r²SCAN run on Heusler Co2ZrAl finished: shear modulus G = 98 GPa, modulus of elasticity in tension = 242 GPa
r²SCAN run on bixbyite In2O3 (space group Ia-3) finished: shear modulus G = 64 GPa, modulus of elasticity in tension = 172 GPa; vs lab value: In2O3 (phase not stated): Young's modulus 160.03 GPa (film, 298 K, crystallised by plasma bombardment at -800 V bias, on glass, 30 nm indentation depth, nanoindentation)
r2SCAN+rVV10 run on tetragonal Tl2ZnSnTe4 (space group #121), (110) surface plane finished: surface formation energy = 0.31 J/m²
Boltzmann equation in r2SCAN run on SrZnO2 (space group Pnma) finished: proportion of κ_L due to wave-like phonon tunnelling at 300 K (Boltzmann equation, r2SCAN) = 6.28 %, κ_L anisotropy (max/min) at 300 K from the r²SCAN phonon BTE = 1.67, minimum principal component of κ_ph(300 K) from the BTE at the r²SCAN level = 3.90 W/m·K, mean fractional phonon linewidth at T = 300 K from r²SCAN Boltzmann transport calculations = 2.70 %, avg. lattice thermal conductivity (LTC) at 300 K with the r2SCAN meta-GGA = 5.23 W/m·K
r2SCAN+rVV10 run on monoclinic ordered AgGaTe1.5Se0.5 (space group #5), temperature: 450 finished: lattice thermal conductivity along the most conductive direction at 450 K (BTE, r2SCAN) = 0.71 W/m·K, Tr(κ_L)/3 of the isotopically pure material at 450 K (BTE, r2SCAN functional) = 0.68 W/m·K, Γ_4ph/Γ_total of heat-carrying phonons at 450 K (r2SCAN, BTE) = 33.0 %, thermal-conductivity-weighted median phonon mean free path at 450 K from r2SCAN BTE calculations = 11.4 nm, aa component of the lattice thermal conductivity tensor at 450 K (BTE with r2SCAN force constants) = 0.67 W/m·K, κ_L along b at 450 K (r2SCAN, phonon BTE) = 0.69 W/m·K
r²SCAN run on Y3InO6 (space group Pnnm) finished: volume per atom = 12.6 Å3/atom
r2SCAN+rVV10, from the elastic constants run on ZnBe2Te3 (space group Cc) finished: longitudinal elastic wave velocity of the polycrystalline aggregate = 4.44 km s⁻¹, polycrystalline transverse sound velocity = 2.59 km s⁻¹, Θ_D (elastic) = 294 K
r²SCAN run on hexagonal Ba4Nb2O9 (space group #174), temperature: 300 finished: lattice thermal conductivity along the most conductive direction at 300 K (BTE, r2SCAN) = 1.31 W/m·K, Tr(κ_L)/3 of the isotopically pure material at 300 K (BTE, r2SCAN functional) = 1.32 W/m·K, Γ_4ph/Γ_total of heat-carrying phonons at 300 K (r2SCAN, BTE) = 11.1 %, thermal-conductivity-weighted median phonon mean free path at 300 K from r2SCAN BTE calculations = 39.5 nm, aa component of the lattice thermal conductivity tensor at 300 K (BTE with r2SCAN force constants) = 1.31 W/m·K, κ_L along b at 300 K (r2SCAN, phonon BTE) = 1.31 W/m·K
r²SCAN run on hexagonal V2RuN (space group #194) finished: formation energy from the elements = -0.80 eV atom⁻¹
HSE06 run on rhombohedral ordered CdTe0.5Se0.5 (space group #160) finished: calculated energy band gap = 1.03 eV
r2SCAN+rVV10 run on chalcopyrite ZnSnP2 finished: lattice thermal conductivity along the most conductive direction at 300 K (BTE, r2SCAN) = 41.13 W/m·K, increase in lattice thermal conductivity on isotopic purification at 300 K (dispersion-corrected r2SCAN) = 15.21 %
r²SCAN run on cubic PtSbS (space group #198) (remark: with spin-orbit coupling) finished: signed distance to the hull of all other phases (positive above) = 34 meV atom⁻¹
r²SCAN run on monoclinic FeCoSi2 (space group #4) (remark: only rough, in a semimetal) finished: ratio of the two largest principal plasma energies (smaller/larger) = 0.96
r²SCAN run on orthorhombic Ti4AgIn (space group #65) finished: volume per atom = 17.8 Å3/atom
r²SCAN run on double perovskite Sr2ZnUO6 finished: volume per atom = 13.8 Å3/atom
r²SCAN run on orthorhombic CdSiN2 (space group #33) finished: aa component of the lattice thermal conductivity tensor at 300 K (BTE with r2SCAN force constants) = 23.93 W/m·K, κ_L along b at 300 K (r2SCAN, phonon BTE) = 26.98 W/m·K, lattice thermal conductivity along the c axis at 300 K (BTE, r2SCAN) = 28.55 W/m·K, thermal-conductivity-weighted median phonon mean free path at 300 K from r2SCAN BTE calculations = 424.4 nm, Tr(κ_L)/3 of the isotopically pure material at 300 K (BTE, r2SCAN functional) = 27.62 W/m·K, Γ_4ph/Γ_total of heat-carrying phonons at 300 K (r2SCAN, BTE) = 5.7 %
r²SCAN run on orthorhombic Pd4GaSn (space group #62) finished: spin polarization of the current (negative for minority spin) = 0.00 %, smallest principal value of the plasma frequency tensor = 4.42 eV, ħω_p (largest principal component) = 5.38 eV, product of bulk resistivity and electron mean free path = 14.5 10⁻¹⁶ Ω m², best-axis ρλ product = 11.6 10⁻¹⁶ Ω m², resistivity scaling figure of merit ρ_0 × λ (worst axis) = 18.1 10⁻¹⁶ Ω m²
r2SCAN's bands fitted to HSE06's (with spin-orbit coupling) run on AgMg2GaSe4 (space group Pmn21), temperature: 600, bands: hse06, carriers: electrons, doping: 19 finished: HSE06 band gap of the underlying bands, including spin–orbit coupling = 2.48 eV
r²SCAN run on monoclinic Ac3Cu2Ge4 (space group #12) finished: total magnetic moment per atom = 0.00 μB/atom
rev-vdW-DF2 run on rhombohedral Sn4P3 (space group #166) finished: total magnetic moment per atom = 0.00 μB/atom
r2SCAN+U with the gap of HSE06, with independent particles run on monoclinic WO2F (space group #15) finished: film extinction coefficient at 365 nm = 0.53, n (film, λ = 365 nm) = 1.73
r2SCAN+rVV10 run on orthorhombic Cs2SbBr5 (space group #62) finished: total magnetic moment per atom = 0.00 μB/atom
isotropic Eliashberg theory in r2SCAN run on hexagonal WC finished: isotropic Eliashberg T_c (r2SCAN) = 0.0 K; vs lab value: WC (fcc, Fm-3m): superconducting temperature 10 K
r²SCAN run on trigonal CaLaAgF6 (space group #143) finished: formation energy from the elements = -3.66 eV atom⁻¹